- zinc-blende ZnS (F-43m), Al on Zn's site next to a vacancy of Zn, charge -1, Cs symmetry, local vibrational mode: the 3rd highest of 5 found about its light atoms: r2SCAN (remark: the defect has a further local mode, which wasn't calculated) isotope shift of the harmonic wavenumber (³⁴S in place of ³²S at an S 2.30 Å from the defect's Al) -2.8 cm-1
- rhombohedral LaAlO3, H at an interstitial site adjacent to H at an interstitial site, charge 0, Ci symmetry, local vibrational mode: the highest of 5, mainly a stretch of H-H: r2SCAN isotope shift of the harmonic wavenumber (D in place of H at both of the defect's H) -1157.0 cm-1, harmonic H/D wavenumber ratio (D in place of H at both of the defect's H) 1.414
- 2H-MoS2, N-on-S substitution adjacent to an O-on-S substitution, 2H polytype, at the measured lattice, charge -1, C3v symmetry, local vibrational mode: the 2nd highest of 3, 2-fold degenerate: r2SCAN isotope shift of the harmonic wavenumber (¹⁵N in place of ¹⁴N at the defect's N) -15.7 cm-1, isotope shift of the harmonic wavenumber (¹⁸O in place of ¹⁶O at the defect's O) -0.9 cm-1
- wurtzite ZnO, Li-on-Zn substitution adjacent to Li at an interstitial site, charge 0, Cs symmetry, local vibrational mode: the highest of 8, shared by the defect's Li and Li: r2SCAN (remark: its lab check passed, but had no case like this; the structure may be metastable in r2SCAN) isotope shift of the harmonic wavenumber (⁶Li in place of ⁷Li at both of the defect's Li) 44.0 cm-1